With r2SCAN, we obtain for ScTaO4 (Pnc2) a static permittivity of 24.3.

With r2SCAN, we obtain for OsAl2 (I4/mmm) a static permittivity of 30.1.

Calculations on CdIn2GeN4 (I-42m, tetragonal) with r2SCAN yield a static permittivity of 13.2.

Calculations on wollastonite (CaSiO3) (P-1, triclinic) with r2SCAN yield a static permittivity of 7.0. In experiments on it, the static permittivity is 6 (wollastonite).